DFT results

Q: What does r2SCAN meta-GGA give for Sc$_{4}$BaTe$_{6}$ (P2/m)?
A: The density ρ is 5.11 g/cm³, the crystal binding energy relative to isolated atoms is 4.39 eV per atom and the Fermi-level density of states is 0.399 per eV per atom.

Task: estimate the r2SCAN+rVV10 result for GeAs$_{4}$Te$_{7}$ (P$\bar{3}$m1).
Answer: density ρ 6.30 g/cm³, decomposition energy (negative if stable) 21 meV/atom and crystal binding energy relative to isolated atoms 2.82 eV per atom

Q: What does r2SCAN meta-GGA give for Zn$_{4}$Ru$_{30}$MgSi (P$\bar{1}$)?
A: The formation energy from the elements is -0.02 eV per atom.

Task: estimate the r2SCAN meta-GGA result for ZrSi7 (Cmcm).
Answer: formation energy from the elements -0.11 eV per atom

Task: estimate the r2SCAN+U result for Fe$_{6}$Mn$_{6}$Mg$_{11}$O$_{32}$ (R32).
Answer: G 71 GPa and elastic modulus 187 GPa

Task: estimate the r2SCAN+U+rVV10 result for a (010) slab of β′-NiLiPO$_{4}$.
Answer: electron affinity E$_{ea}$ calculated with a semilocal XC functional 4.22 eV and semilocal ionization energy 8.06 eV

Task: estimate the r2SCAN meta-GGA result for a (111) slab of anti-bixbyite Mg$_{3}$N$_{2}$.
Answer: γ$_{surf}$ 1.24 J/m²

Q: What does r2SCAN meta-GGA give for Ta$_{2}$TiCa$_{2}$RbCsO$_{10}$ (P2$_{1}$)?
A: The cell volume per atom is 14.2 Å³/atom.

Q: What does r2SCAN meta-GGA give for OsCaK$_{2}$O$_{6}$ (Fm$\bar{3}$m)?
A: The formation energy from the elements is -1.89 eV per atom.

Task: estimate the r2SCAN meta-GGA result for Ti$_{6}$Hf$_{17}$BiO$_{48}$ (Cm).
Answer: density ρ 8.98 g/cm³, decomposition energy (negative if stable) 44 meV/atom and crystal binding energy relative to isolated atoms 7.35 eV per atom

Q: What does r2SCAN meta-GGA give for a (001) slab of Pt$_{2}$Ni$_{7}$B$_{8}$ (C2/m) (slab: large)?
A: The DFT-r2SCAN adsorption energy of atomic hydrogen is -0.40 eV, the DFT-r2SCAN adsorption energy of atomic sulfur is -1.26 eV and the r2SCAN-calculated ΔΔE_ads(H − S) is 0.85 eV.

Q: What does r2SCAN meta-GGA give for WZnMgO$_{5}$ (C2/m)?
A: The formation energy from the elements is -2.29 eV per atom.

Q: What does HSE06 hybrid DFT give for BiTeOF$_{7}$ (P$\bar{1}$)?
A: The calculated E$_{g}$ (with SOC) is 5.39 eV and the decomposition energy (negative if stable) is 19 meV/atom.

Q: What does r2SCAN+rVV10 give for Bi$_{8}$W$_{44}$Zr$_{8}$K$_{5}$ (P4/mmm)?
A: The calculated band gap is 0.00 eV.

Task: estimate the r2SCAN meta-GGA result for Nb$_{2}$GaLi$_{7}$O$_{10}$ (P$\bar{1}$).
Answer: net spin moment 0.00 Bohr magnetons per atom

Task: estimate the r2SCAN meta-GGA result for Al$_{4}$CuNiNa$_{2}$Si$_{2}$ (I4/mmm).
Answer: calculated band gap 0.00 eV

Q: What does r2SCAN+rVV10 give for PbSbTeSeI (P321)?
A: The interlayer sliding barrier is 0.46 meV/Å^2 and the sliding energy barrier (higher value if there are two interlayer gaps) is 0.58 meV/Å^2.

Q: What does RPBE give for a (010) slab of Cu$_{2}$NiLa$_{2}$ (Cmcm) (remark: on (010), next to La and Ni)?
A: The activation barrier E$_{a}$ for dissociating gaseous N$_{2}$ on the surface, calculated with the RPBE functional is 0.14 eV, the ΔE‡(N$_{2}$* dissociation, RPBE) is 1.03 eV, the RPBE transition-state energy for N$_{2}$ dissociation is 0.14 eV and the RPBE dissociative adsorption energy of N$_{2}$ (adjacent fragments) is -1.66 eV.

Task: estimate the HSE06 hybrid DFT result for Cu2MgSnTe4 (I-42m).
Answer: calculated minimum direct band gap 0.93 eV

Task: estimate the r2SCAN meta-GGA result for Ca6Au2Si9 (Fmm2).
Answer: bulk elastic modulus 68 GPa

Task: estimate the r2SCAN meta-GGA result for the (101) surface of WIr (P4/mmm).
Answer: r2SCAN E$_{ads}$(H$_{2}$O, molecular) -0.72 eV

Q: What does r2SCAN+rVV10 give for Cd2Zn2PSe2Br (P1)?
A: The net spin moment is 0.00 Bohr magnetons per atom.

Q: What does r2SCAN+rVV10 give for Pt2Sb3Te (P21)?
A: The bulk elastic modulus is 113 GPa.

Q: What does HSE06 hybrid DFT give for BeAl2O4 (Fd-3m)?
A: The calculated minimum direct band gap is 8.70 eV, the density ρ is 3.72 g/cm³ and the decomposition energy (negative if stable) is 55 meV/atom.
In experiments on BeAl2O4 (chrysoberyl, Pnma), the density is 3.72 g/cm³. In experiments on BeAl2O4 (chrysoberyl, Pnma), the band gap is 9.0 eV (single crystal).